Q: What does DFT (PBEsol) give for the band of the rock of CH3 bonded to Si (mixed with the bend of OH bonded to two Al; the highest in wavenumber of 3 such; 3 modes per cell) at the reacting site before the step O-SiMe3* + AlMe3 → O-AlMe2* + SiMe4 (earlier: SiMe3(NMe2) binds at O-H and loses NMe2 as HNMe2) on hydroxylated α-Al<sub>2</sub>O<sub>3</sub>(0001) (15.3 bridging OH/nm²) (1.4 nm² cell) (remark: not checked against measurements)?
A: The IR band intensity per simulation cell (electric field along the surface normal) is 11 km/mol.

Q: What does DFT (r2SCAN) give for B on Ga's site next to Mn on Ga's site in wurtzite GaN [P63mc] (charge +1, C1 symmetry)?
A: The average distance between the defect B atom and 4 neighboring N atoms is 1.657 Å and the net integrated spin magnetization is 3 μ_B.

Q: What does DFT (r2SCAN) give for an O atom (bonded to 4 In; 3.23 Å from the defect) at an O vacancy holding two H (charge +2; as one H on metal and a hydroxyl; the missing O was bonded to 1 Ga and 2 Zn; nearest metals Ga at 1.9 Å, Zn at 2.0 Å, Zn at 2.5 Å, Ga at 3.3 Å and Zn at 3.4 Å) in amorphous In-Ga-Zn oxide (In:Ga:Zn = 1:1:2) (remark: not checked against measurements; a learned potential made the glass; without the cell's charged background, about 0.2 eV higher per unit of positive charge; with the core hole its sign may differ)?
A: The O 1s XPS binding energy shift (initial-state approximation) referenced to the mean of all O sites in the defect-free film is -0.35 eV and the initial-state O 1s core-level binding energy shift relative to the same atom in the defect-free structure is 0.15 eV.

Task: estimate the binary-encounter-Bethe (BEB) theory on G0W0 levels//ωB97X-D3(BJ) result for gaseous OsF6 (name: osmium hexafluoride) (remark: not checked against measurements).
Answer: electron-impact total ionization cross section (TICS) at 15 eV 0.0979 Å², electron-impact total ionization cross section (TICS) at 20 eV 1.37 Å², electron-impact total ionization cross section (TICS) at 30 eV 4.88 Å², electron-impact total ionization cross section (TICS) at 50 eV 8.74 Å², electron-impact total ionization cross section (TICS) at 70 eV 10.4 Å² and electron-impact total ionization cross section (TICS) at 100 eV 11.3 Å²

Q: What does optB88-vdW on rev-vdW-DF2 geometries give for an ordered monolayer of the thiol C12H26S (R-SH → RS* + ½ H2, R = dodecyl) on bare CoSi2(111), ending in a Si-Co-Si trilayer (4.1 molecules per nm², 2 per cell) (remark: not checked against measurements; noisy by about 0.05 eV)?
A: The Φ<sub>bare</sub> is 5.32 eV.

Task: estimate the HSE06 on r2SCAN geometries result for an In atom (bonded to 6 O; 3.66 Å from the defect) at an O vacancy (charge 0; the missing O was bonded to 2 In and 2 Zn; nearest metals In at 1.7 Å, In at 2.0 Å, Zn at 2.1 Å, Zn at 2.5 Å and In at 3.6 Å) in amorphous In-Zn oxide (In:Zn = 1:1) (remark: such values missed their lab check, which had only other elements; a learned potential made the glass).
Answer: ¹¹⁵In quadrupolar coupling constant C_Q 29 MHz

Q: What does r2SCAN+rVV10 give for the band of the antisymmetric Mo-C stretch of C bonded to three Mo, O and W (the highest in wavenumber of 3 such; one mode per cell) at the reacting site after the step W(CO)6 → W(CO)5* + CO* on bare molybdenum (110) substrate (1.1 nm² cell) (remark: such values missed their lab check in r2SCAN+rVV10; the product may have lower forms)?
A: The harmonic frequency ω is 468 cm-1.

Q: What does DFT (r2SCAN) give for an O atom (neighbours Zn at 1.97 Å (which has 4 O), In at 2.10 Å (6 O), In at 2.19 Å (4 O), In at 2.42 Å (7 O); 3.58 Å from the defect) at an O vacancy (charge 0; the missing O was bonded to 3 In and 1 Ga; nearest metals In at 1.9 Å, In at 2.1 Å, In at 2.3 Å, Ga at 2.9 Å and Zn at 3.3 Å) in amorphous In-Ga-Zn-O (In:Ga:Zn = 3:1:2) (remark: such values missed their lab check; a learned potential made the glass)?
A: The oxygen-17 quadrupolar coupling C_Q is 2.29 MHz and the quadrupole asymmetry parameter η is 0.49.

Q: What does HSE06 on r2SCAN+rVV10 geometries give for a bilayer of GaSe-type GaInS2 (S-Ga-In-S from the bottom) on GaSe-type GaInS2 (S-In-Ga-S from the bottom) in AbbA BccB stacking (sites lettered from the bottom, anions in capitals) (remark: not checked against measurements)?
A: The theoretical band-gap energy is 2.5 eV.

Task: estimate the DFT (r2SCAN) result for polar orthorhombic (Pca21) HfO2 with Tb on 18.8% of the cation sites and compensating vacancies on 4.69% of the O sites (stress-free, one quasi-random Hf26Tb6O61 cell) (remark: not checked against measurements; the polar phase is strongly distorted; 4f levels left out).
Answer: theoretical band-gap energy (counting any defect levels) 4.6 eV

Task: estimate the DFT (PBEsol) result for Sr and Ge co-doped wurtzite AlN (25% and 25% of cation sites, respectively) (stress-free, one quasi-random Al24Sr12Ge12N48 cell, single domain) (remark: not checked against measurements).
Answer: piezoelectric coefficient e<sub>33</sub> 0.86 C m⁻², piezoelectric coefficient e<sub>31</sub> -0.36 C m⁻², piezoelectric coefficient e<sub>15</sub> -0.26 C m⁻² and e<sub>31</sub>,f -0.67 C m⁻²

Task: estimate the HSE06 on r2SCAN geometries result for an In atom (bonded to 6 O; 3.83 Å from the defect) at an O vacancy (charge 0; the missing O was bonded to 3 In and 1 Ga; nearest metals In at 1.8 Å, In at 2.0 Å, Ga at 2.1 Å, In at 2.7 Å and Ga at 3.7 Å) in a-InGaO (In:Ga = 3:1) (remark: such values missed their lab check, which had only other elements; a learned potential made the glass; it may ionize in a larger cell).
Answer: ¹¹⁵In quadrupolar coupling constant C_Q -175 MHz

Q: What does optB88-vdW//rev-vdW-DF2 give for the reaction CH4* → CH3* + H* on Ru/Si-terminated CsCl-type RuSi(110) precovered with 8.2 CH3 per nm² (0.97 nm² cell) (remark: the same calculation in rev-vdW-DF2 missed its lab check on clean surfaces' barriers; the barrier may be too high, as the path starts above the reactants' lowest state; the surface itself rearranges; the layer rearranges into a higher form than its reference, and a lower one may exist)?
A: The energy of the activated complex relative to the reactant in the gas phase is 1.84 eV and the change in apparent activation energy relative to the clean surface, both measured from the gas phase is 0.88 eV.

Q: What does rev-vdW-DF2//r2SCAN+rVV10 give for the reaction SiH3* → SiH2* + H* (decomposition of an adsorbed fragment; the group's H moves to a surface Ga atom that is two bonds from its site, and its Si atom bonds to a surface P atom that is three or more bonds from its site) at two bonded surface atoms (Ga-SiH3 and P-H) on GaP(110) slab, otherwise clean (1.25 nm² cell) (remark: not checked against measurements)?
A: The ΔE<sub>rxn</sub> is -0.07 eV and the reaction energy (to the product, at the best site found) is -0.21 eV.

Task: estimate the RPBE//rev-vdW-DF2 result for the reaction Ni(iPr-dad)2* → Ni(iPr-dad)* + iPr-dad* on Al/Ni-terminated NiAl(110) precovered with 21.9 Ni per nm² (1.64 nm² cell, iPr-dad: 1,4-diisopropyl-1,4-diazabutadiene) (remark: the barrier may be far too high, as the path may not begin at the reactant's lowest pose; may include the slab's own magnetism; the program warned about an electronic state; DFT didn't follow the whole path).
Answer: energy of the activated complex relative to the reactant in the gas phase 1.26 eV

Q: What does DFT (PBEsol) give for the band of the skeletal bend at C bonded to two C and N (mixed with the skeletal bend at CH bonded to two C; the 2nd highest in wavenumber of 3 such; one mode per cell) at the reacting site after the step OH* + aniline → NHPh* + H2O on hydroxylated monoclinic HfO2(-111), with 2.3 terminal OH and 2.3 bridging OH per nm² (1.3 nm² cell) (remark: such values missed their lab check in r2SCAN+rVV10; the product may have lower forms)?
A: The harmonic frequency ω is 537 cm-1.

Q: What does DFT (r2SCAN) give for a complex of substitutional C on the S site and substitutional Cl on the S site in 2H-molybdenum(IV) sulfide [No. 194] (2H polytype, at the measured lattice, charge +1, C3v symmetry, local vibrational mode: the highest of 2)?
A: The harmonic isotope shift ν(¹³C) − ν(¹²C) for substitution of the defect C atom is -22.4 cm-1.

Q: What does DFT (r2SCAN) give for a complex of substitutional Sb on the Sn site and the O vacancy in rutile tin(IV) oxide (in its lowest form at each charge) (remark: the pair may not be bound; its two charges lie on unlike sites or axes; not checked against measurements)?
A: The (3+/+) level relative to the valence band maximum is 0.70 eV, the ∂(ε(+3/+1) − E<sub>VBM</sub>)/∂P is 1 meV/GPa and the pressure coefficient of the depth of the (+3/+1) charge transition level below the conduction band edge is 53 meV/GPa.

Q: What does HSE06-D3(BJ)//r2SCAN+rVV10 give for the reaction Hf* + 4 F* + 3 SiBr4(g) → Hf vacancy + HfFBr3(g) + 3 SiFBr3(g) at a top Hf atom (originally bonded to 6 F; already out on the surface, 6.3 Å from its lattice site) on fluorinated monoclinic HfO2(-111), with 18.3 F per nm² (in a rebuilt form of the surface, 1.31 nm² cell) (remark: r2SCAN+rVV10 missed its lab check on which materials etch; the surface has many rebuilt forms, and lower ones may exist; the surface is metastable, as it has a lower form)?
A: The overall ΔE per removed atom is 1.57 eV.

Task: estimate the HSE06 on r2SCAN+rVV10 geometries result for polar orthorhombic (Pca21) Hf<sub>0.5</sub>Zr<sub>0.5</sub>O<sub>2</sub> with Sr on 6.25% of the cation sites and W on 6.25% of the cation sites (stress-free, one quasi-random Hf14Zr14Sr2W2O64 cell, uniform polarization reversal with oxygen crossing the cation planes, through Pbcm) (remark: not checked against measurements).
Answer: ΔE<sub>sw</sub> (switching barrier) 156.3 meV per formula unit

Q: What does r2SCAN+rVV10//rev-vdW-DF2 give for the reaction Ir(CH2CHCH2)* → Ir(CH2CHCH)* + H* on Si-terminated IrSi(011) (axes b < a < c) precovered with 15.3 Si per nm² (1.57 nm² cell) (remark: this method puts whole depositions too far uphill; the surface itself rearranges; an adsorbed state may be short-lived; the layer is metastable)?
A: The reaction energy E<sub>rxn</sub>, non-interacting separate adsorbates is 0.26 eV.

Q: What does r2SCAN+rVV10 give for a shorted capacitor of polar (Pca21) ZrO2 (111) between Ru(0001) electrodes (8 cation planes thick, hcp Ru strained to fit the film, abrupt single-domain model, polarization counted from cubic fluorite) (remark: not checked against measurements)?
A: The out-of-plane polarization change ΔP<sub>z</sub> from cubic fluorite to the film-center structure at zero field is 34.5 μC/cm2, the electric displacement D at the film center is 35.1 μC/cm2, the mid-film ε<sub>⊥</sub> (vs. bulk clamped to the film's in-plane lattice) is 0.0 % and the mean out-of-plane polar shift between the cation and anion sublattices in the bulk is 0.17 Å.

Task: estimate the r2SCAN with half a core hole result for an O atom (of a hydroxyl; neighbours In at 2.19 Å (which has 6 O), In at 2.32 Å (6 O), In at 2.43 Å (7 O); H at 0.976 Å; 0.98 Å from the defect) at interstitial H (charge +1; as a hydroxyl; nearest metals In at 2.4 Å, In at 2.7 Å, In at 2.7 Å, In at 2.8 Å and In at 2.8 Å) in amorphous-phase In<sub>2</sub>O<sub>3</sub> (1 eV broadening, energy scale calibrated to ZnO's measured peak) (remark: such values missed their lab check; a learned potential made the glass).
Answer: O K-edge absorption threshold (taken at a cross-section of 0.25 Mb) 533.06 eV, absorption-weighted mean photon energy ⟨E⟩ at the O K edge from 528 to 548 eV 539.76 eV, O K-edge NEXAFS peak position (1st of 4) 534.8 eV, energy of the 2nd of 4 maxima in the oxygen K-edge X-ray absorption spectrum 536.7 eV, O K-edge absorption peak energy (3rd of 4 peaks) 539.0 eV and O K-edge XANES peak energy (peak 4 of 4) 545.8 eV

Task: estimate the r2SCAN ΔSCF on r2SCAN+rVV10 geometries result for a Ti atom (in C12H21O5Ti; bonded to 2 O and 3 C, and to O of the surface) of the adsorbed product of the step O-Ti(C5Me5)(OMe)2* + O3 → O-Ti(OMe)2(C5Me5O3)* (earlier: Ti(C5Me5)(OMe)3 binds at O-H and loses OMe as MeOH) on α-cristobalite SiO<sub>2</sub>(101) with 4.9 Q³ silanols/nm² (coverage 0.61 per nm²) (remark: not checked against measurements; the product may have lower forms; less sure for a transition metal in a compound).
Answer: core-level Ti 2p3/2 binding-energy shift (relative to Ti bonded to 3 O and 5 C in gaseous Ti(C5Me5)(OMe)3) 0.90 eV, initial-state part of the Ti 2p3/2 shift (relative to Ti bonded to 3 O and 5 C in gaseous Ti(C5Me5)(OMe)3) 1.51 eV and final-state (screening) part of the Ti 2p3/2 shift (relative to Ti bonded to 3 O and 5 C in gaseous Ti(C5Me5)(OMe)3) -0.61 eV